Q: What does B2GP-PLYP-D3(BJ)//ωB97X-D3(BJ) give for gaseous ClCN (name: cyanogen chloride) (remark: not checked against measurements)?
A: The anion vertical detachment energy is 3.87 eV.

Task: estimate the HSE06 on r²SCAN geometries result for an In atom (neighbours O at 2.10, 2.11, 2.12, 2.16 and 2.21 Å; nearest metal Zn at 2.92 Å; 2.45 Å from the defect) at an O vacancy (charge +1; the missing O was bonded to 1 In, 2 Ga and 1 Zn; nearest metals Ga at 1.8 Å, Zn at 2.3 Å, Ga at 2.4 Å, In at 2.5 Å and Ga at 3.6 Å) in a-InGaZnO (In:Ga:Zn = 1:2:1) (remark: a learned potential made the glass; this form is never the stable one in HSE06).
Answer: net s spin on the atom (in its PAW sphere) 0.003 electrons, net p spin on the atom (in its PAW sphere) 0.003 electrons and net d spin on the atom (in its PAW sphere) 0.003 electrons

Q: What does rev-vdW-DF2//r²SCAN+rVV10 give for the reaction O-[C3H9Si]* + MoO2Cl2 → O-MoO2Cl* + [C3H9Si]Cl at a full inhibitor layer of (dimethylamino)trimethylsilane (bound by SiMe3(NMe2) + H* → SiC3H9* + C2H7N; 3.4 per nm²), less one molecule per cell, on amorphous InGaZnO4 with 6.9 OH per 100 Å² of surface (lateral cell area: 1.16 nm²) (remark: not checked against measurements; an unconfirmed saddle; one patch of a glass that a learned potential made; other bonds change too; the slab has a lower form)?
A: The transition-state energy (relative to the separated reactants) is 0.69 eV and the activation barrier (from the adsorbed state) is 1.79 eV.

Task: estimate the ωB97M-V//ωB97X-D3(BJ) result for BH3(CO)⁻(g) → BH2(CO)(g) + H⁻(g) (remark: not checked against measurements).
Answer: dissociation energy at 0 K 2.65 eV

Task: estimate the PBEsol on r²SCAN+rVV10 geometries result for an unsupported (001) nanosheet comprising 8 cationic layers of m-ZrO2 (P21/c) (surface loading of 2 H2O for every 27 Å² of each face) (remark: not checked against measurements).
Answer: energy relative to the bulk monoclinic (P21/c) phase and free H2O at 0 K -28.7 meV per cation

Q: What does PBEsol + Boltzmann transport with a constant mean free path give for α-Ta5Si3 (r²SCAN geometry) (remark: the same calculation in r2SCAN missed its lab check)?
A: The apparent carrier density from the size of the mean Hall coefficient at 295 K is 1.36 ×10²² cm⁻³ and the Hall mobility at 295 K per nm of mean free path is 2.67 cm²/(V s).

Task: estimate the scalar-relativistic r²SCAN result for an isolated pair of neutral Mo and Re atoms (lowest electronic state found).
Answer: energy of the next electron configuration found above the lowest (1.5 Å apart) 0.53 eV, energy of the next electron configuration found above the lowest (1.6 Å apart) 0.34 eV, energy of the next electron configuration found above the lowest (1.8 Å apart) 0.15 eV and energy of the next electron configuration found above the lowest (2 Å apart) 0.24 eV

Q: What does r²SCAN+rVV10 give for the band of the Si-Si stretch of SiH3 bonded to Si (mixed with the motion of the slab's own bonds; one mode per cell) at the reacting site after the step SiH4(g) → SiH3* + H* (at two bonded surface atoms (bare Si and bare Si)) on otherwise hydrogen-covered silicon (110) face (lateral cell size 1.3 nm²) (remark: the product may have lower forms; less sure, as it couples to atoms that were held)?
A: The harmonic wavenumber is 452 cm-1.

Task: estimate the r²SCAN+rVV10 result for a 5-atom Ru cluster on monolayer WS2 (unreacted with the surface) (remark: this method missed its lab check; the flat form isn't level).
Answer: energy of the heaped or upright form less the flat-lying form -1.62 eV

Q: What does rev-vdW-DF2 give for atomic F adsorbed on Si-terminated tetragonal MoSi2(112) precovered with 9.7 F per nm² (1.24 nm² cell) (remark: the surface itself rearranges; may include a further rebuilding of the surface)?
A: The net Bader charge on the adsorbate is -0.84 e, the work function change on adsorption is 0.15 eV and the highest harmonic wavenumber of the adsorbate is 638 cm-1.

Task: estimate the r²SCAN-D4//ωB97X-D3(BJ) result for the gas-phase ion-pair formation e⁻ + Sn(hmds) → Sn⁺ + hmds⁻ + e⁻ (hmds: bis(trimethylsilyl)amido) (remark: not checked against measurements).
Answer: thermochemical threshold energy at 0 K 7.91 eV

Task: estimate the r²SCAN result for the fcc Cu Σ17(410)[001] STGB with a solute Ti atom (one Cu atom replaced by solute per 0.79 nm² of GB, 1.9 Å from the boundary plane) (remark: this method missed its lab check).
Answer: segregation energy from a substitutional site in bulk Cu (negative if bound) -0.12 eV

Q: What does optB88-vdW//rev-vdW-DF2 give for the bond-breaking step that turns adsorbed Al(CH3)BrCl into adsorbed Al(CH3)Cl plus bromine adatom on Al/Sc-terminated Al3Sc(111) (remark: this method puts whole depositions too far uphill)?
A: The reaction energy (each species adsorbed separately) is -0.17 eV.

Q: What does B3LYP-D4/C-PCM with 12 explicit outer waters give for [VO(H2O2)(O2)(H2O)3]+ (solvent: water) (pentagonal bipyramidal, singlet, ligand bound by 2 O and 1 OH, protonated at O and coordinated O; ligand, in any protonation state: peroxide)?
A: The mean bond length from V to the ligand's O is 1.855 Å, the mean bond length from V to the ligand's OH is 2.210 Å, the mean bond length from V to oxo is 1.581 Å, the mean bond length from V to water is 2.114 Å, the number of hydrogen bonds donated to the outer waters is 7 and the number of hydrogen bonds accepted from the outer waters is 2.

Task: estimate the DD-RSH-CAM result for B on Hf's site in HfSiO4 (I41/amd) (remark: this method missed its lab check).
Answer: highest stable charge 3 e and lowest stable charge -1 e

Task: estimate the HSE06 on r²SCAN geometries result for an In atom (neighbours O at 2.08, 2.09, 2.12, 2.16 and 2.17 Å; nearest metal In at 3.28 Å; 4.8 Å from the defect) at an O vacancy (charge +1; the missing O was bonded to 3 In; nearest metals In at 2.1 Å, In at 2.4 Å, In at 3.2 Å, In at 3.3 Å and Ga at 3.5 Å) in a-InGaZnO (In:Ga:Zn = 3:2:1) (remark: a learned potential made the glass; it may ionize in a larger cell; this form is never the stable one in HSE06).
Answer: net s spin on the atom (in its PAW sphere) 0.011 electrons, net p spin on the atom (in its PAW sphere) 0.003 electrons and net d spin on the atom (in its PAW sphere) 0.001 electrons

Q: What does rev-vdW-DF2 give for the dissociation of Nb(cyclo[CCHCHCHCH])* into Nb* and cyclo[CCHCHCHCH]* on the Si-terminated NbSi2(10-12) surface (remark: this method puts whole depositions too far uphill; the surface itself rearranges)?
A: The reaction energy (each species adsorbed separately) is 1.46 eV.

Q: What does ωB97M-V//ωB97X-D3(BJ) give for the gas-phase addition MoO2(acac)2 + H2 → Mo(acac)2(OH)2 (acac: acetylacetonate) (remark: not checked against measurements)?
A: The activation enthalpy at 298 K (from separated reactants, singlet path) is 184.0 kJ/mol.

Task: estimate the RPBE//rev-vdW-DF2 result for Al(N(CH3)2)3I* → Al(N(CH3)2)3* + I* on the Al-terminated Al3Ti(110) surface.
Answer: activation barrier from the adsorbed reactant 0.43 eV

Task: estimate the r²SCAN ΔSCF result for a Zn atom (with a share of the trapped electrons; neighbours O at 1.95, 1.97 and 2.01 Å; nearest metal In at 2.65 Å; 4.96 Å from the defect) at interstitial H (charge -1; as a hydroxyl; nearest metals Zn at 2.3 Å, In at 2.5 Å, In at 2.6 Å, In at 2.8 Å and In at 2.8 Å) in amorphous indium zinc oxide with an atomic In:Zn ratio of 1:1 (remark: not checked against measurements; a learned potential made the glass; metals trap two of the electrons, and in HSE06 such forms are almost never as stable as charge +1; includes a lasting rearrangement of the glass; without the cell's charged background, about 0.2 eV higher per unit of positive charge).
Answer: core-level Zn 2p binding-energy shift (relative to its element's mean in the defect-free film) -0.09 eV

Q: What does dielectric-dependent range-separated hybrid r²SCAN give for P_S point defect in suspended monolayer 1T-SnS2?
A: The highest stable charge is 1 e and the lowest stable charge is -1 e.

Task: estimate the ωB97X-D3(BJ) result for the gas-phase oxidative addition RhCp(CO) + H2 → RhH2Cp(CO).
Answer: reaction entropy at 298 K and 1 bar -131.0 J/(mol K) and zero-point contribution to the reaction enthalpy 20.9 kJ/mol

Q: What does r²SCAN+rVV10 give for one N2 molecule in hydrogenated amorphous carbon (a-C:H) with 36% H (modelled as C96H54) (at one cell's bottleneck, in a ring of 17 C atoms, centred 1.58 Å from the nearest atom of the undisturbed glass, closest contact N to H 2.01 Å) (remark: the glass is a bond-switching model; for the intact gas, which may also react with the glass)?
A: The length of the hop over the barrier is 5.0 Å, the largest net move of an atom of the glass in the hop over the barrier is 0.5 Å, the barrier of that single hop from its shallower side (at coarser settings) is 0.96 eV and the barrier of that single hop from its deeper side (at coarser settings) is 1.44 eV.

Task: estimate the scalar-relativistic r²SCAN result for a single gas-phase pair of neutral Ar and W atoms (Φ = V/V_C, with V_C the bare-nucleus Coulomb repulsion, lowest electronic state found) (remark: not checked against measurements).
Answer: screening function (0.7 Å apart) 0.0214, screening function (0.8 Å apart) 0.0149 and screening function (0.9 Å apart) 0.0104

Q: What does harmonic transition-state theory on RPBE//rev-vdW-DF2 give for the reaction NiO(acac)* → Ni(acac)* + O* on Ni(111) (acac: acetylacetonate)?
A: The log10 of the forward rate constant in s⁻¹ (200 °C) is 12.9, the log10 of the forward rate constant in s⁻¹ (300 °C) is 12.9, the log10 of the forward rate constant in s⁻¹ (400 °C) is 12.9 and the log10 of the backward rate constant in s⁻¹ (300 °C, per site at unit coverages) is 5.6.

Task: estimate the r²SCAN+rVV10 result for polar orthorhombic (Pca21) Hf0.5Zr0.5O2 with Mg on 3.12% of the cation sites and compensating vacancies on 1.56% of the O sites ((111) film at +3% biaxial strain, one quasi-random Zr16Hf15MgO63 cell, single domain, axis 1 the long one and 3 along the polarization as counted from fluorite).
Answer: clamped-ion piezoelectric constant e33 0.56 C/m², internal-strain part of the piezoelectric constant e33 -1.89 C/m² and clamped-ion elastic constant C33 414 GPa

Q: What does optB88-vdW//rev-vdW-DF2 give for the reaction Cu(hfac)(vtms)(g) + 3 Al(C2H5)3(g) → CuAl2(s) + Al(C2H5)2(hfac)(g) + vtms(g) + 7 C2H4(g) + 7/2 H2(g) (hfac: hexafluoroacetylacetonate, vtms: vinyltrimethylsilane, SiC5H12) (remark: this method missed its lab check, putting depositions too far uphill)?
A: The electronic reaction energy is 3.83 eV, the reaction free energy with each gas at 1 bar (200 °C) is -2.35 eV, the reaction free energy with each gas at 1 bar (300 °C) is -3.44 eV and the reaction free energy with each gas at 1 bar (400 °C) is -4.51 eV.

Q: What does B3LYP-D4/C-PCM give for the first intermediate in the aqueous cleavage of the Ge-O bond of GeCl2(OH)-OGeH3 (a cluster model of GeO2) by H2O2 (keeping its O-O bond) (3 further explicit waters, etchant at 1 mol/L, associative path; at this point: adduct)?
A: The Ge-O distance (bond to the leaving group) is 1.795 Å.

Q: What does ωB97M(2)//PBE0-D3(BJ) give for the gas-phase reaction ZrBr4 + HF → ZrFBr3 + HBr (remark: not checked against measurements; the barrier from the reactants' complex may be much higher)?
A: The activation enthalpy at 298 K (one step, from separated reactants) is 8.8 kJ/mol.

Task: estimate the r²SCAN+rVV10 result for one vanadium atom on an unsupported 1T-SnS2 monolayer with two sulfur vacancies, one on each side, at the closest possible distance (in its most strongly bound position) (remark: a lower state that displaces an atom of the sheet isn't counted).
Answer: distance from the sheet's mid-plane 0.26 Å, Bader charge of V 1.30 e, Hirshfeld moment of V 2.32 μB, net spin moment 3 μB, shortest V-S distance 2.36 Å and shortest V-Sn distance 2.92 Å

Task: estimate the PBE0-D3(BJ)//ωB97X-D3(BJ) result for the metathesis reaction TaBr5 + AlH(CH3)2 → TaHBr4 + Al(CH3)2Br in the gas phase (remark: not checked against measurements).
Answer: reaction enthalpy at 298 K -57.4 kJ/mol

Q: What does PBE0-D3(BJ) on r²SCAN+rVV10 geometries give for one Ar atom in amorphous SiO2 with one OH group to six Si (modelled as Si36O75H6) (remark: not checked against measurements; the glass is a bond-switching model)?
A: The barrier to permeation (highest point of the easiest path through the glass, relative to the free gas, median over 5 cells) is 1.02 eV and the barrier to diffusion (highest point of the easiest path through the glass, relative to the lowest site, median over 5 cells) is 1.27 eV.